DFT results

LaZn2 in Imma, +0.75% biaxial strain in the (010) plane / PET-MAD-S 1.6 (machine-learned potential) / elastic strain energy: 0.558 meV per atom / direction-averaged in-plane stress σ_ip (positive for tension): 0.543 GPa
Al1 Pt4 Ti5 in P4/mmm / WC / near-Fermi-level density of states (DOS, window half-width ≈ 0.2 eV): 1.144 states/eV per atom
Ge5 Si3 in R3m / PBEsol / V/N: 21.7 Å3/atom
Se1 Sn1 Te1 Zn1 in P6_3mc / r2SCAN+rVV10 / enthalpy of formation: -0.40 eV/atom
As1 In3 N1 Sb1 in Cm, Cm order with 67% unlike pairs / HSEsol / near-Fermi-level density of states (DOS, window half-width ≈ 0.4 eV): 0.146 states/eV per atom
V2MoZrN4 in P-6m2 / HSE06 / enthalpy of formation: -0.90 eV/atom
Cr1 Mo1 Ta2 in P4/mmm / MACE-MPA-0 (machine-learned potential) / compression modulus: 269 GPa
Cr1 Pt6 V1 in P4/mmm / PBEsol / enthalpy of formation: -0.36 eV/atom